According to DFT (r2SCAN), NiAs-type CoSb (P63/mmc) has a 3d-projected electron count per Co site in the occupied bands of 8.0, a DOS-weighted average of E − EF over occupied Co 3d states of -1.75 eV, a 5s-projected electron count per Sb site in the occupied bands of 1.7, a DOS-weighted average of E − EF over occupied Sb 5s states of -9.93 eV, a 5p-projected electron count per Sb site in the occupied bands of 3.4 and a DOS-weighted average of E − EF over occupied Sb 5p states of -3.93 eV.